Calculated properties

| Formula | Symmetry | Method | Average interband contribution to Im(ε) in the 800–2500 nm range |
|---|---|---|---|
| Zr5In2Ge2 | Cmce | DFT (r2SCAN) | 31 |